Computed values

compound & space group & case & theory & remark & result \\
\hline
oxygen-vacancy–hydrogen complex near the interface of an amorphous HfO₂ film on amorphous InGaZnO₄ & - & d_int = 1.0 Å (in a-InGaZnO₄, from interface #1) & HSE06 & one site in one model; this method missed its lab check & isotropic In-115 hyperfine coupling of the atom with the most spin (charge state 0) 6782.5 MHz \\
gaseous WF5(OH) & - & name: pentafluoro(hydroxo)tungsten & binary-encounter-Bethe (BEB) theory on Hartree-Fock orbitals with an ωB97M-V threshold & not checked against measurements; Hartree-Fock's electronic state may differ from DFT's & total electron-impact ionization cross section at 200 eV 8.74 Å²; total electron-impact ionization cross section at 500 eV 5.93 Å²; total electron-impact ionization cross section at 1000 eV 3.81 Å² \\
gaseous WHF3⁺ & - & doublet, cation of: trifluorohydridotungsten & ωB97X-D3(BJ) & - & zero-point energy 0.378 eV; lowest harmonic wavenumber 88 cm-1; highest harmonic wavenumber 2192 cm-1 \\
pristine Ru(0001) & - & reaction Ru(cymene)(chd) → Ru(cymene)* + chd* (Ru(cymene)(chd) = (1,3-cyclohexadiene)(p-cymene)ruthenium) at a full inhibitor layer of acetic acid (bound by AcOH → C2H3O2* + ½ H2; 7.6 per nm²), less one molecule per cell,, 1.57 nm² of surface per supercell & optB88-vdW//r2SCAN+rVV10 & not checked against measurements; a surface atom is drawn up, over an unknown barrier; from a constrained structure, not a true saddle; its electronic state is in doubt & transition-state energy (relative to the separated reactants) 6.40 eV; activation barrier (from the adsorbed state) 7.13 eV; shift of the transition-state energy by the inhibitor (inhibited less uninhibited surface, each at its best site) 8.46 eV \\
fluorine adatom on a clean palladium (111) surface & - & 0.95/nm² coverage & r2SCAN+rVV10 & - & shortest bond from adsorbate F to surface Pd 2.22 Å \\
CH3CHCCCH2 adsorbed on Ru/Si-terminated CsCl-type RuSi(110) & - & - & r2SCAN+rVV10//rev-vdW-DF2 & the same calculation in rev-vdW-DF2 missed its lab check on binding energies & harmonic free energy of adsorption at 10 Pa (200 °C) -1.19 eV; harmonic free energy of adsorption at 10 Pa (300 °C) -0.87 eV; harmonic free energy of adsorption at 10 Pa (400 °C) -0.56 eV \\
OH/H-terminated Si(100)-(2×1) (one of each per dimer, all OH on the same side of the dimer row) & - & reaction Si-H* + MoO2Cl2 → Si-(MoO2Cl2·H)*, 10 Pa gas pressure, 1.18 nm² cell & transition-state theory on rev-vdW-DF2//r2SCAN+rVV10 & this method missed its lab check on sticking probabilities; the product can fall back, so it assumes a further step that takes 1 s; with estimated vibrations & log10 of the net rate per site in s⁻¹, ignoring competing reactions (150 °C) -5.0; log10 of the net rate per site in s⁻¹, ignoring competing reactions (250 °C) -6.8; log10 of the net rate per site in s⁻¹, ignoring competing reactions (350 °C) -8.0; log10 of the net rate per site in s⁻¹, ignoring competing reactions (450 °C) -8.8 \\
amorphous InGaZnO₄ with a low mass density of 4.75 g cm⁻³ & - & Ga atom (neighbours O at 1.81, 1.82 and 1.83 Å; nearest metal In at 3.14 Å; 1.89 Å from the defect) at an O vacancy (charge +1; the missing O was bonded to 2 In and 1 Ga; nearest metals Ga at 1.9 Å, In at 2.0 Å, In at 2.5 Å, Ga at 3.3 Å and In at 3.7 Å) & LAK on r2SCAN geometries & not checked against measurements; a learned potential made the glass; the isotropic part lacks core polarization; this form is never the stable one in HSE06 & isotropic ⁶⁹Ga hyperfine coupling 470 MHz; principal ⁶⁹Ga hyperfine value (smallest in size) 426 MHz; principal ⁶⁹Ga hyperfine value (middle in size) 427 MHz; principal ⁶⁹Ga hyperfine value (largest in size) 555 MHz \\
zinc-blende GaAs & F-43m & P on Ga's site, charge 0, atom: As with 1 P at 2.35 Å and 3 Ga at 2.48 to 2.50 Å, 2.4 Å from the defect & r2SCAN ΔSCF & such values missed their lab check; metastable, as the same atoms form a lower defect; one k-point can split like atoms by about 0.3 eV & core-level As 3d binding-energy shift (relative to the perfect crystal) 0.37 eV; initial-state part of the As 3d shift (relative to the perfect crystal) 0.48 eV; final-state (screening) part of the As 3d shift (relative to the perfect crystal) -0.11 eV \\
amorphous Al₂O₃ surface bearing 7.2 OH groups per nm² & - & reaction O-H* + MoO2Cl2 → O-MoO2Cl* + HCl at a full inhibitor layer of butyltrihydroxysilane (bound by Si(nBu)(OH)3 + OH* → SiC4H11O3* + H2O; 3.6 per nm²), 10 Pa gas pressure, 1.11 nm² cell & transition-state theory on optB88-vdW//r2SCAN+rVV10 & not checked against measurements; from a constrained structure, not a true saddle; one patch of a glass that a learned potential made; the separated products may be too high; the slab has a lower form; with estimated vibrations & log10 of the net rate per site in s⁻¹, ignoring competing reactions (250 °C) -3.6; log10 of the net rate per site in s⁻¹, ignoring competing reactions (400 °C) -2.9; log10 of the net rate per site in s⁻¹, ignoring competing reactions (550 °C) -2.3 \\
aqueous [Cu(H2NSO3)(H2O)3] & - & roughly tetrahedral, singlet, ligand bound by 1 amide N; ligand, in any protonation state: sulfamate & ωB97M-V/SMD//B3LYP-D4 with 12 explicit outer waters & - & total intrinsic atomic orbital charge on the outer waters 0.10 e \\
monoclinic ZrO₂ & P2₁/c & Cu atom occupying a Zr lattice site, charge 0, spin 1/2, about C1 symmetry, nucleus: O with 2 Zr at 2.08 to 2.11 Å and 1 O at 2.38 Å, with the most spin & HSE06 & - & principal ¹⁷O hyperfine value (smallest in size) 75.0 MHz; principal ¹⁷O hyperfine value (middle in size) 77.3 MHz; principal ¹⁷O hyperfine value (largest in size) -285 MHz; core-polarization part of the isotropic ¹⁷O hyperfine coupling 104 MHz \\
the reaction SiCl3CH3* → CH3* + SiCl3* on Si-terminated CoSi2(111) & - & - & r2SCAN+rVV10//rev-vdW-DF2 & not checked against measurements & reaction energy (each species adsorbed separately) -0.75 eV \\
fourth transition state in the aqueous cleavage of the Si-N bond of SiF3-NHSi(OH)3 (a cluster model of silicon nitride) by OH⁻ & - & 3 further explicit waters, etchant at 1 mol/L, associative path; at this point: Si-N breaks & ωB97M-V/SMD//B3LYP-D4 & - & Si-N Wiberg bond order (bond to the leaving group) 0.10; intrinsic atomic orbital charge on the central Si 1.97 e; intrinsic atomic orbital charge on the leaving N -1.03 e \\
amorphous SiO₂ surface bearing 4.1 OH per square nanometer & - & etch step (*O)2SiF2 + CH2F2(g) → (*O)SiF3 + *OCH2F (CH2F2 breaking the Si-O back bond; once the site has reacted with 1 HF), at the Si atom initially bonded to two F (1.57, 1.58 Å) and two O (1.60, 1.61 Å), 1.61 Å bond cleaved, 1.45 nm² surface cell & r2SCAN+rVV10 & one patch of a glass that a learned potential made; one site of one small amorphous model; the surface is metastable, as it has a lower form & zero-point correction to the activation barrier (from the adsorbed state) -0.05 eV; zero-point correction to the transition-state energy (relative to the separated reactants) -0.03 eV; zero-point correction to the adsorption energy before reaction 0.02 eV; zero-point correction to the reaction energy (from the separated reactants to the product) 0.04 eV \\
FeSi-type RhSi & - & - & HSE06 & not checked against measurements & product ρλ of resistivity and mean free path (constant mean free path) 93.4 ×10⁻¹⁶ Ω m² \\